Calculated properties

one-shot HSE06 on r²SCAN+rVV10 orbitals and geometries run on substrate-free ZrO₂ film with a thickness of 6 cation layers, cut parallel to the (100) plane of the polar Pca21 crystal, polar axis c, 1×2 cell, bare, doped with 2 Sc for Zr and 1 O vacancy per 51 Å² cell, dopants in the outermost cation layer (remark: the same calculation in r2SCAN+rVV10 missed its lab check; the doped film is only metastable; includes a rearrangement of a face with the dopants in the middle) finished: dopant segregation energy referenced to the mid-film site, negative when segregation is favored = -0.504 eV per Sc